First-principles data

NaCrF4 [P2_1/c] by r2SCAN+U -> bulk modulus B0 50 GPa
Zn8CrTa7O28 [P1] by r2SCAN -> bulk modulus B0 125 GPa
BaSiN2 [Cmce] by r2SCAN+rVV10 -> bulk modulus B0 109 GPa
RuPt8Ga7Sn8 [F-43m] by PBEsol -> bulk modulus B0 122 GPa
CrTi7F24 [P-1] by r2SCAN+U -> bulk modulus B0 21 GPa
NbPtGe [Pnma] by PBEsol -> bulk modulus B0 215 GPa
LiV2O5 [Pmn2_1] by r2SCAN+U -> bulk modulus B0 62 GPa
Li2NiIn8 [P4/mmm] by r2SCAN -> bulk modulus B0 50 GPa
Gd2ZrO5 [C2/c] by r2SCAN -> bulk modulus B0 156 GPa
Sc5SbTe5 [Cm] by r2SCAN -> bulk modulus B0 52 GPa
Ag2HgGeSeS3 [Pc] by r2SCAN -> bulk modulus B0 52 GPa
Tl2ZnGeTe4 [I-42m] by r2SCAN+rVV10 -> bulk modulus B0 29 GPa
Tl5BiTe4 [C2/m] by r2SCAN -> bulk modulus B0 23 GPa
Mg6AuIn3 [P4/mmm] by r2SCAN -> bulk modulus B0 49 GPa
Zr2CuAs [P2_1/m] by r2SCAN -> bulk modulus B0 142 GPa
Na3ErBr6 [P2_1/c] by r2SCAN+rVV10 -> bulk modulus B0 22 GPa